In-doped wurtzite CdS (P6₃mc) with In on 2.78% of the Cd sites (5.5×10²⁰ cm⁻³), periodic array of neutral dopants, at the undoped r2SCAN+rVV10 lattice, no spin-orbit coupling; TASK on r²SCAN geometries (remark: not checked against measurements); VBM energy of the doped crystal relative to the pristine VBM, after alignment at the host cores: -0.028 eV; unfolded weight at the valence band edge Ev: 97 %; atom-projected weight of In at the valence band edge EV: 0.1 %; CBM energy of the doped crystal relative to the pristine CBM, after alignment at the host cores: -0.150 eV; retained spectral weight at the conduction band minimum (CBM): 93 %; CBM weight on In: 7.5 %
BP (F-43m) with O on 3.12% of the P sites (1.3×10²¹ cm⁻³), periodic array of neutral dopants, at the undoped r2SCAN lattice, site symmetry 3m, no spin-orbit coupling; TASK on r²SCAN geometries (remark: not checked against measurements); VBM energy of the doped crystal relative to the pristine VBM, after alignment at the host cores: -0.148 eV; unfolded weight at the valence band edge Ev: 79 %; atom-projected weight of O at the valence band edge EV: 1.8 %; difference in valence band edge energy between spin channels (minority minus majority): 0.068 eV; CBM energy of the doped crystal relative to the pristine CBM, after alignment at the host cores: 0.073 eV; retained spectral weight at the conduction band minimum (CBM): 89 %
α-Ga2O3 (R-3c) doped with Nb on 3.12% of the Ga sites (1.3×10²¹ cm⁻³), periodic array of neutral dopants, at the undoped r2SCAN lattice, no spin-orbit coupling; TASK on r²SCAN geometries (remark: not checked against measurements); VBM energy of the doped crystal relative to the pristine VBM, after alignment at the host cores: -0.033 eV; unfolded weight at the valence band edge Ev: 97 %; atom-projected weight of Nb at the valence band edge EV: 0.1 %; difference in valence band edge energy between spin channels (minority minus majority): 0.004 eV; CBM energy of the doped crystal relative to the pristine CBM, after alignment at the host cores: 0.102 eV; retained spectral weight at the conduction band minimum (CBM): 96 %
InSb (F-43m) at a substitutional Se doping level of 4.5×10²⁰ cm⁻³ (Sb-site dopant fraction x = 3.12%), periodic array of neutral dopants, at the undoped r2SCAN+rVV10 lattice, no spin-orbit coupling; TASK on r²SCAN geometries (remark: not checked against measurements); VBM energy of the doped crystal relative to the pristine VBM, after alignment at the host cores: -0.073 eV; unfolded weight at the valence band edge Ev: 97 %; atom-projected weight of Se at the valence band edge EV: 1.0 %; CBM energy of the doped crystal relative to the pristine CBM, after alignment at the host cores: -0.174 eV; retained spectral weight at the conduction band minimum (CBM): 92 %; CBM weight on Se: 1.9 %
Si (Fd-3m) with Se on 0.781% of the Si sites (3.9×10²⁰ cm⁻³), periodic array of neutral dopants, at the undoped r2SCAN lattice, no spin-orbit coupling; HSE06 on r²SCAN geometries (remark: not checked against measurements; its carriers are neither clearly free nor bound); VBM energy of the doped crystal relative to the pristine VBM, after alignment at the host cores: -0.042 eV; unfolded weight at the valence band edge Ev: 98 %; atom-projected weight of Se at the valence band edge EV: 0.7 %
AlAs (F-43m) with 6.25% of the Al atoms replaced by C (1.4×10²¹ cm⁻³), periodic array of neutral dopants, at the undoped r2SCAN lattice, no spin-orbit coupling; LAK on r²SCAN geometries (remark: not checked against measurements); VBM energy of the doped crystal relative to the pristine VBM, after alignment at the host cores: 0.047 eV; unfolded weight at the valence band edge Ev: 95 %; atom-projected weight of C at the valence band edge EV: 1.2 %; difference in valence band edge energy between spin channels (minority minus majority): 0.032 eV; CBM energy of the doped crystal relative to the pristine CBM, after alignment at the host cores: -0.038 eV; retained spectral weight at the conduction band minimum (CBM): 90 %
GaAs (F-43m) at a substitutional Sb doping level of 6.9×10²⁰ cm⁻³ (As-site dopant fraction x = 3.12%), periodic array of neutral dopants, at the undoped r2SCAN lattice, no spin-orbit coupling; DFT (r2SCAN) (remark: not checked against measurements); VBM energy of the doped crystal relative to the pristine VBM, after alignment at the host cores: 0.042 eV; unfolded weight at the valence band edge Ev: 98 %; atom-projected weight of Sb at the valence band edge EV: 5.7 %; CBM energy of the doped crystal relative to the pristine CBM, after alignment at the host cores: 0.032 eV; retained spectral weight at the conduction band minimum (CBM): 94 %; CBM weight on Sb: 0.6 %
MgZnO2 (Pmc21) with Sn replacing 6.25% of the Mg atoms, i.e. 1.3×10²¹ Sn atoms per cm³, ordered alloy, periodic array of neutral dopants, at the undoped r2SCAN lattice, no spin-orbit coupling; DFT (r2SCAN) (remark: not checked against measurements); VBM energy of the doped crystal relative to the pristine VBM, after alignment at the host cores: -0.014 eV; unfolded weight at the valence band edge Ev: 90 %; atom-projected weight of Sn at the valence band edge EV: 0.1 %